Simulation summary

With r2SCAN+rVV10, we obtain for a neutral Pt vacancy in Ac4PtSe3 in Cmmm (Pt-rich) a formation energy of 2.89 eV. Calculations on a neutral Al vacancy in FeCo3Al4 in P4/mmm (site 2h at 0.5 0.5 0.14, Al-rich) with DFT (r2SCAN) (remark: ends as Co on Al's site beside a vacancy of Co) yield a formation energy of 2.87 eV.